Simulation summary

MgNiIrGa (No. 216); r²SCAN; E_f: -0.42 eV per atom
Sr3IrO6 (No. 14); r²SCAN; electron effective mass along b: 0.85 m_0; electron effective mass along a: 1.1 m_0; effective electron mass along c*: 30 m_0